{"compound": "NbO2I", "space_group": "#62", "method": "r2SCAN+rVV10", "hydrostatic pressure coefficient of the energy gap [meV/GPa]": -60.4, "calculated dE_g/d ln V [eV]": 2.10, "modulus of hydrostatic compression [GPa]": 34.8}